Calculated properties

We ran DFT (PBEsol) on Ga$_6$N$_5$P (space group Cm, monoclinic) (+4.5% biaxial strain in the (001) plane) and found that its lattice constant a is 12.74 Å, its lattice constant b is 3.438 Å, its lattice constant c is 7.609 Å, its density is 5.397 g/cm³, its mean distance to the nearest neighbour is 2.005 Å and its shortest distance from N to its first shell of neighbours is 1.963 Å.
When BiLi$_2$S$_4$Sc (space group C2/m, monoclinic) is calculated with r2SCAN meta-GGA, the lattice constant a is 12.48 Å, the lattice constant b is 3.810 Å, the lattice constant c is 6.738 Å, the density is 4.164 g/cm³, the mean distance to the nearest neighbour is 2.641 Å and the β of the conventional cell is 99.65 °.
We ran DFT (PBEsol) on B2 MoW (-4.5% uniaxial strain along [111]) and found that its lattice constant a is 3.127 Å, its density is 15.23 g/cm³, its mean distance to the nearest neighbour is 2.600 Å, its shortest distance from Mo to its first shell of neighbours is 2.600 Å, its longest distance from Mo to its first shell of neighbours is 2.743 Å and its mean transverse strain is 1.398 %.
We ran DFT (PBEsol) on 2H-CuInO$_2$ (-2.4% biaxial strain in the (0001) plane) and found that its lattice constant a is 3.220 Å, its lattice constant c is 11.76 Å, its density is 6.615 g/cm³, its mean distance to the nearest neighbour is 1.921 Å and its strain normal to the (0001) plane is 1.558 %.